FrLaZnSe3 (space group Cmcm) was studied in r²SCAN+rVV10, where its mean Bader charge on francium atoms equals 0.82 e, its mean Bader charge on lanthanum atoms equals 1.85 e, its mean Bader charge on zinc atoms equals 0.72 e and its mean Bader charge on selenium atoms equals -1.13 e.

Within DFT-r2SCAN, tetragonal CaY3S4 (space group I4/mmm) is found to have a mean Bader charge on calcium atoms of 1.42 e, a mean Bader charge on yttrium atoms of 1.76 e and a mean Bader charge on sulfur atoms of -1.67 e.

triclinic (C6H4S4)(C6O2I4) (space group P-1) was studied in r²SCAN+rVV10, where its mean Bader charge on carbon atoms equals -0.04 e, its mean Bader charge on hydrogen atoms equals 0.15 e, its mean Bader charge on oxygen atoms equals -1.19 e, its mean Bader charge on sulfur atoms equals 0.38 e and its mean Bader charge on iodine atoms equals 0.17 e.

Within DFT-r2SCAN, cubic VCoIrZn (space group F-43m) is found to have a mean Bader charge on vanadium atoms of 1.23 e, a mean Bader charge on cobalt atoms of -0.07 e, a mean Bader charge on iridium atoms of -1.47 e and a mean Bader charge on zinc atoms of 0.31 e.

Within r²SCAN+rVV10, monoclinic RbTl2TcBr8 (space group P2/m) is found to have a mean Bader charge on rubidium atoms of 0.86 e, a mean Bader charge on thallium atoms of 0.76 e, a mean Bader charge on technetium atoms of 1.40 e and a mean Bader charge on bromine atoms of -0.47 e.

Within r²SCAN+rVV10, FeZr6Cl14 (space group Cmce) is found to have a mean Bader charge on iron atoms of -2.21 e, a mean Bader charge on zirconium atoms of 1.96 e and a mean Bader charge on chlorine atoms of -0.68 e.

Within r²SCAN+U, CaFeP2O7 (space group P21/c) is found to have a mean Bader charge on calcium atoms of 1.70 e, a mean Bader charge on iron atoms of 1.52 e, a mean Bader charge on phosphorus atoms of 3.88 e and a mean Bader charge on oxygen atoms of -1.57 e.

monoclinic BaBi2Mo4O16 (space group C2/c) was studied in DFT-r2SCAN, where its mean Bader charge on barium atoms equals 1.74 e, its mean Bader charge on bismuth atoms equals 2.13 e, its mean Bader charge on molybdenum atoms equals 2.74 e and its mean Bader charge on oxygen atoms equals -1.06 e.

Within DFT-r2SCAN, orthorhombic Zr3TaSi2 (space group Fmm2) is found to have a mean Bader charge on zirconium atoms of 1.09 e, a mean Bader charge on tantalum atoms of -0.16 e and a mean Bader charge on silicon atoms of -1.55 e.

Ra2ZrTiO6 (space group Fm-3m) was studied in DFT-r2SCAN, where its mean Bader charge on radium atoms equals 1.61 e, its mean Bader charge on zirconium atoms equals 2.61 e, its mean Bader charge on titanium atoms equals 2.34 e and its mean Bader charge on oxygen atoms equals -1.36 e.

monoclinic Na2Sr2TeO6 (space group C2/m) was studied in DFT-r2SCAN, where its mean Bader charge on sodium atoms equals 0.88 e, its mean Bader charge on strontium atoms equals 1.61 e, its mean Bader charge on tellurium atoms equals 3.32 e and its mean Bader charge on oxygen atoms equals -1.38 e.

BaSrRh2In4 (space group Amm2) was studied in DFT-r2SCAN, where its mean Bader charge on barium atoms equals 1.15 e, its mean Bader charge on strontium atoms equals 1.36 e, its mean Bader charge on rhodium atoms equals -1.13 e and its mean Bader charge on indium atoms equals -0.06 e.

monoclinic C11H7N5 (space group Cc) was studied in r²SCAN+rVV10, where its mean Bader charge on carbon atoms equals 0.32 e, its mean Bader charge on hydrogen atoms equals 0.09 e and its mean Bader charge on nitrogen atoms equals -0.83 e.

orthorhombic Mg2ZrIr3 (space group Cmmm) was studied in DFT-r2SCAN, where its mean Bader charge on magnesium atoms equals 1.62 e, its mean Bader charge on zirconium atoms equals 1.78 e and its mean Bader charge on iridium atoms equals -1.67 e.

Within r²SCAN+rVV10, tetragonal Ba2Au4GeSb3 (space group P-4m2) is found to have a mean Bader charge on barium atoms of 1.33 e, a mean Bader charge on gold atoms of -0.75 e, a mean Bader charge on germanium atoms of 0.07 e and a mean Bader charge on antimony atoms of 0.09 e.

monoclinic Sm2MnTiO6 (space group P2_1/c) was studied in r²SCAN+U, where its mean Bader charge on samarium atoms equals 2.19 e, its mean Bader charge on manganese atoms equals 1.53 e, its mean Bader charge on titanium atoms equals 2.35 e and its mean Bader charge on oxygen atoms equals -1.38 e.

Within DFT-r2SCAN, monoclinic Pb2YbSbO6 (space group C2/m) is found to have a mean Bader charge on lead atoms of 1.39 e, a mean Bader charge on ytterbium atoms of 2.17 e, a mean Bader charge on antimony atoms of 3.07 e and a mean Bader charge on oxygen atoms of -1.34 e.

KHg2AlSe4 (space group I222) was studied in r²SCAN+rVV10, where its mean Bader charge on potassium atoms equals 0.84 e, its mean Bader charge on mercury atoms equals 0.39 e, its mean Bader charge on aluminum atoms equals 2.22 e and its mean Bader charge on selenium atoms equals -0.96 e.

Within r²SCAN+rVV10, monoclinic C5H8N10 (space group P2_1) is found to have a mean Bader charge on carbon atoms of 0.99 e, a mean Bader charge on hydrogen atoms of 0.46 e and a mean Bader charge on nitrogen atoms of -0.86 e.

Within DFT-r2SCAN, cubic RaZrO3 (space group Pm-3m) is found to have a mean Bader charge on radium atoms of 1.61 e, a mean Bader charge on zirconium atoms of 2.64 e and a mean Bader charge on oxygen atoms of -1.41 e.

Within DFT-r2SCAN, monoclinic La3Sc (space group C2/m) is found to have a mean Bader charge on lanthanum atoms of -0.02 e and a mean Bader charge on scandium atoms of 0.07 e.

CmTiO4 (space group P2/c) was studied in DFT-r2SCAN, where its Bader partial charge averaged over Cm sites equals 2.34 e, its mean Bader charge on titanium atoms equals 2.33 e and its mean Bader charge on oxygen atoms equals -1.17 e.

tetragonal MgTi2Ni2 (space group P4/mbm) was studied in DFT-r2SCAN, where its mean Bader charge on magnesium atoms equals 1.47 e, its mean Bader charge on titanium atoms equals 1.18 e and its mean Bader charge on nickel atoms equals -1.92 e.

CePu3I8 (space group C2/m) was studied in r²SCAN+rVV10, where its mean Bader charge on cerium atoms equals 1.54 e, its mean Bader charge on plutonium atoms equals 1.40 e and its mean Bader charge on iodine atoms equals -0.72 e.